First-principles data

Calculations on PtTe(0001) [R-3m] deposited on SrCl2(110) [Fm-3m] with r2SCAN+rVV10 (remark: this method failed a lab check: work of separation) yield an ideal work of separation of 0.306 J/m².

Calculations on a NaMgAs(001) [P4/nmm]/MoSe2(0001) [P6_3/mmc] heterostructure with r2SCAN+rVV10 with HSE06 band edges yield a valence band offset ΔE_v (positive if lower in MoSe2) of 0.954 eV and a conduction band offset ΔE_c (positive if lower in MoSe2) of 1.31 eV.

Calculations on PtAl(100) [P2_13] deposited on Cu(100) [Fm-3m] with r2SCAN+rVV10 yield an ideal work of separation of 3.21 J/m², a closest atomic contact across the interface of 2.42 Å and a work function of PtAl minus that of Cu of 0.117 eV.

Calculations on orthorhombic O3Sr2Y (Immm, #71) with r²SCAN yield a crystal density of 5.49 g/cm3, a signed distance to the hull of all other phases (positive above) of 146 meV atom⁻¹, a cohesive energy of the solid of 5.67 eV per atom and a density of states at the Fermi level of 0.23 per eV per atom.

Calculations on an IrAs3(100) [Im-3]/BaSnO3(100) [Pm-3m] heterostructure with r2SCAN+rVV10 with HSE06 band edges yield a valence band offset ΔE_v (positive if lower in BaSnO3) of 3.16 eV and a conduction band offset ΔE_c (positive if lower in BaSnO3) of 1.31 eV.

With HSE06 + spin-orbit coupling, we obtain for AlP0.25Sb0.75/In0.25Ga0.75Sb on GaSb(110) a conduction band offset ΔE_c (positive if lower in AlP0.25Sb0.75) of -0.249 eV, a valence band offset ΔE_v (positive if lower in In0.25Ga0.75Sb) of -0.635 eV, a calculated E_g(AlP0.25Sb0.75) of 1.31 eV and a calculated E_g(In0.25Ga0.75Sb) of 0.428 eV.

Calculations on 1L-In2Se3-tet/1L-MoS2 with r2SCAN+rVV10 with HSE06 band edges yield a conduction band offset ΔE_c (positive if lower in MoS2) of 0.171 eV.

With r²SCAN, we obtain for rhombohedral C2SSc4 (R-3m, #166) (remark: the magnetic order is undecided) a largest local moment of 0.04 Bohr magnetons, a μ_0M of 0.04 T and a magnitude of the spin polarisation of the Fermi-level density of states of 40 %.

Calculations on P-3m1 Ag2F(10-10) on Pnma BeAl2O4(100) with r2SCAN+rVV10 with HSE06 band edges (remark: this method failed a lab check: a barrier's change between two metals on one substrate) yield an n-SBH of 6.12 eV and a p-SBH of 2.29 eV.

With HSE06 + spin-orbit coupling, we obtain for Cd0.5Mg0.5Se0.5Te0.5/CdxMg1−xTe (x = 0.5) grown on Cd0.5Mg0.5Se0.5Te0.5(001) a conduction band offset ΔE_c (positive if lower in Cd0.5Mg0.5Se0.5Te0.5) of 0.443 eV, a valence band offset ΔE_v (positive if lower in Cd0.5Mg0.5Te) of -0.391 eV, a calculated E_g(Cd0.5Mg0.5Se0.5Te0.5) of 2.01 eV and a calculated E_g(Cd0.5Mg0.5Te) of 2.06 eV.

With r2SCAN+rVV10 with HSE06 band edges, we obtain for BN on PtTeSe a conduction band offset ΔE_c (positive if lower in PtTeSe) of 3.43 eV.

With r2SCAN+rVV10, we obtain for Co2MnAl(100) [Fm-3m] deposited on ZnTe(100) [F-43m] (remark: this method failed a lab check: work of separation) an ideal work of separation of 1.95 J/m².

Calculations on a WO3(001) [P4/nmm]/K2O(111) [Fm-3m] heterostructure with r2SCAN+rVV10 with HSE06 band edges yield a valence band offset ΔE_v (positive if lower in K2O) of -1.97 eV and a conduction band offset ΔE_c (positive if lower in K2O) of -3.52 eV.

Calculations on AlN/AlxGa1−xN (x = 0.9375) grown on AlN(0001) with HSE06 + spin-orbit coupling (remark: this method failed a lab check: barrier for holes) yield a valence band offset ΔE_v (positive if lower in Al0.9375Ga0.0625N) of -0.0225 eV.

Calculations on trigonal GeNiO6Te (P312, #149) with r2SCAN+U yield a rigidity modulus of 82 GPa and an E of 211 GPa.

Calculations on Pm-3n W(110) on P-4m2 InGaSb2(112) [zincblende (110)] with r2SCAN+rVV10 yield a closest atomic contact across the interface of 2.64 Å and an interface dipole potential of 0.305 eV.